Simulation summary

| Compound | Symmetry | Functional | Remark | Incompressibility [GPa] |
|---|---|---|---|---|
| HfZrN2 | C2/m, no. 12 | PET-OMAD-S (machine-learned potential) | - | 234 |
| MgPbS2 | P4/mmm | PBEsol | - | 65 |
| YBi2 | Cmce, no. 64 | PET-MAD-S 1.6 (machine-learned potential) | - | 55 |
| cubic CsMnF3 | Pm-3m, no. 221 | r2SCAN | not the ground state | 72 |
| MgCd2ZnSe4 | Cm, no. 8 | PET-OMat-S (machine-learned potential) | - | 46 |
| PdNi | P-6m2, no. 187 | PET-OMat-S (machine-learned potential) | - | 179 |
| RuSe2 | Pnnm | PBEsol | - | 150 |
| Mg2STe | P3m1, no. 156 | PBEsol | - | 44 |